Crystal & Case & Theory & Metastable (3-/4-) defect level above the top of the valence band [eV] \\
\hline
m-HfO2 & defect pair of a substitutional Mg impurity at the Hf site and a substitutional Ba impurity at the Hf site (MgHf–BaHf) & r2SCAN & 1.95 \\